Simulation summary

LaCuSb₂O₇Cl (P4/mmm, No. 123), pressure: 3 GPa | r²SCAN | average volume per atom: 14 Å³/atom
Ti2CN (C2/m), +3% uniaxial strain along [100] | GFN1-xTB (tight binding) | average volume per atom: 10 Å³/atom
Hf₈Ru₃Pt (P4/mmm, No. 123) | PBEsol | average volume per atom: 18 Å³/atom
WMo₂Te₆ (C2/m, No. 12) | r2SCAN+rVV10 | average volume per atom: 26 Å³/atom
Y2FeC (Immm), no spin | r2SCAN-L | average volume per atom: 21 Å³/atom
Li2SiSO6 (R3) | PBEsol | average volume per atom: 8 Å³/atom
Ta₂VPd₁₂ (I4/m, No. 87) | PBEsol | average volume per atom: 15 Å³/atom
CrRh₅ (P4/mmm, No. 123) | PBEsol | average volume per atom: 13 Å³/atom